With PBE+U, we obtain for Ba6ZnV2O12 in C2/m a net spin moment of 0.00 Bohr magnetons per atom.